DFT results

CaPd₂Sn₂ intermetallic (I4/mmm, no. 139) by PBEsol+DMFT -> highest long-lived on-site d-electron moment in the paramagnetic (PM) phase 0.012 μ_B, largest instantaneous d-shell magnetic moment 0.649 μ_B, QP mass enhancement 1.007
ZrRuFePb intermetallic (F4̄3m, no. 216) by r2SCAN -> D(E) averaged from about 0.2 eV below to about 0.2 eV above EF 0.203 states/eV per atom, mean Fermi velocity ⟨vF⟩ 1.698 10⁵ m/s, Voigt–Reuss–Hill shear modulus 91.17 GPa, E_VRH 234.3 GPa, c11 299.2 GPa, c12 122.5 GPa
CoPt2Al5 (I4/mmm) by PBEsol -> D(E) averaged from about 0.2 eV below to about 0.2 eV above EF 0.376 states/eV per atom
molybdenum cobalt silicide MoCoSi (Pnma, no. 62) by r2SCAN -> enthalpy of formation -0.41 eV atom⁻¹